DFT results

rhombohedral Na2BaP2O7 (space group No. 155) was studied in r2SCAN+SOC, where its valence-band spin splitting Δ_v equals 3 meV and its conduction-band spin splitting equals 0.00 meV.

PtTiF6 (space group C2/m) was studied in r2SCAN+SOC, where its valence-band spin splitting Δ_v equals 0.00 meV, its linear-in-k valence-band spin-splitting parameter equals 0.00 eV Å, its conduction-band spin splitting equals 0.00 meV and its conduction-band spin-splitting coefficient α equals 0.00 eV Å.

triclinic C7H10N2O2 (space group No. 2) was studied in r2SCAN+SOC, where its valence-band spin splitting Δ_v equals 0.00 meV, its linear-in-k valence-band spin-splitting parameter equals 0.00 eV Å, its conduction-band spin splitting equals 0.00 meV and its conduction-band spin-splitting coefficient α equals 0.00 eV Å.

ThI3Cl (space group C2/m) was studied in r2SCAN+SOC, where its valence-band spin splitting Δ_v equals 0.00 meV, its linear-in-k valence-band spin-splitting parameter equals 0.00 eV Å, its conduction-band spin splitting equals 0.00 meV and its conduction-band spin-splitting coefficient α equals 0.00 eV Å.

Within r2SCAN+SOC, rhombohedral Cs2MgZnF6 (space group No. 166) is found to have a valence-band spin splitting Δ_v of 0.00 meV, a linear-in-k valence-band spin-splitting parameter of 0.00 eV Å, a conduction-band spin splitting of 0.00 meV and a conduction-band spin-splitting coefficient α of 0.00 eV Å.

Within r2SCAN+SOC, rhombohedral IrSe2F (space group No. 160) is found to have a valence-band spin splitting Δ_v of 110 meV and a conduction-band spin splitting of 290 meV.

Within r2SCAN+SOC, C6H7Cl2N (space group P-1) is found to have a valence-band spin splitting Δ_v of 0.00 meV, a linear-in-k valence-band spin-splitting parameter of 0.00 eV Å, a conduction-band spin splitting of 0.00 meV and a conduction-band spin-splitting coefficient α of 0.00 eV Å.

C15H15NO3S (space group P-1) was studied in r2SCAN+SOC, where its valence-band spin splitting Δ_v equals 0.00 meV, its linear-in-k valence-band spin-splitting parameter equals 0.00 eV Å, its conduction-band spin splitting equals 0.00 meV and its conduction-band spin-splitting coefficient α equals 0.00 eV Å.

Within r2SCAN+SOC, cubic Fr2ThI6 (space group No. 225) is found to have a valence-band spin splitting Δ_v of 0.00 meV, a linear-in-k valence-band spin-splitting parameter of 0.00 eV Å, a conduction-band spin splitting of 0.00 meV and a conduction-band spin-splitting coefficient α of 0.00 eV Å.

orthorhombic Ba2OS (space group No. 36) was studied in r2SCAN+SOC, where its valence-band spin splitting Δ_v equals 29 meV, its linear-in-k valence-band spin-splitting parameter equals 0.19 eV Å and its conduction-band spin splitting equals 0.00 meV.

Within r2SCAN+SOC, rhombohedral Sc(H2PO4)3 (space group No. 161) is found to have a valence-band spin splitting Δ_v of 0.00 meV and a conduction-band spin splitting of 0.00 meV.

C12H10BrN3O2S (space group P-1) was studied in r2SCAN+SOC, where its valence-band spin splitting Δ_v equals 0.00 meV, its linear-in-k valence-band spin-splitting parameter equals 0.00 eV Å, its conduction-band spin splitting equals 0.00 meV and its conduction-band spin-splitting coefficient α equals 0.00 eV Å.